Calculated properties

formula  space group  case  functional  result  experimental value
C2 In1 N3  #2  -  HSE  computed direct gap E_g^dir 2.73 eV  -
Ba1 K2 Si1 Te4  #121  -  r2SCAN+rVV10  computed Kane energy E_P of the lowest direct interband transition 0.00 eV; computed absorption onset offset E_onset − E_g 1.04 eV  -
Cd1 P2 Sr1 Zn1  #11  -  DD-r2SCANH with spin-orbit coupling  lowest direct band-to-band transition energy minus band gap in DD-r2SCANH 0.00 eV  -
Hf2 N2 Se1  #164  temperature: 300  Boltzmann equation in PET-MAD, on a structure that the potential relaxed and DFT didn't  coherence (tunnelling) conductivity normalised to total κ_L at room temperature (BTE, MLIP force constants) 1 %; proportion of heat-carrying phonon scattering due to 4-phonon interactions at room temperature (Peierls-Boltzmann equation, machine-learning force field) 12 %; cutoff MFP giving half of the total lattice thermal conductivity at room temperature by the BTE with a machine-learned force field 20.5 nm  -
Ca2HgAs2  Cmc21  -  r2SCAN+rVV10 with independent particles and HSE06's gap  α at λ = 1310 nm 0.16 per μm  -
Mg5 Sn3 Sr1  #38  -  r²SCAN  volume 25.5 A^3/atom  -
Ir1 Li2 Sn1  #216  -  GGA-PBEsol  Allen–Dynes logarithmic average frequency 11.9 meV; twice the first moment of the Eliashberg function α²F(ω) 164 meV²  -
Cs4GeI3Br3  R3c  -  r2SCAN+rVV10  volume 45.2 A^3/atom  -
Cu1 Hf1 Li1 Se3  #36  gap: HSE06, wavelength: 589, thickness: 500  PBE with independent particles and HSE06's gap  IPA optical dielectric constant 9.00  -
Co3 Li1 O5  #8  -  r2SCAN+U  ΔH_f -1.32 eV atom⁻¹  -
NaBaInAs2  Cmc21  -  HSE  net magnetization 0.00 μ_B/atom  -
alpha-BaTi(PO4)2  -  -  HSE  computed VBM–CBM gap 4.45 eV  BaTi(PO4)2 (phase not stated): band gap = 3.8 eV (298 K)
Be2 Cu1 Ir1  #123  -  r²SCAN  ΔH_f -0.45 eV atom⁻¹  -
Sc1 Se2 Tl1  #164  -  r2SCAN+rVV10  net magnetization 0.00 μ_B/atom  -
Nb2O5  I41/amd  -  HSE  computed direct gap E_g^dir 3.63 eV  Nb2O5 (orthorhombic, Pbam): band gap = 3.5 eV
NaAlSiO4  P1  -  r2SCAN+rVV10  ΔH_f -2.98 eV atom⁻¹  NaAlSiO4 (nepheline, P63): formation enthalpy = -2088 kJ/mol (298 K)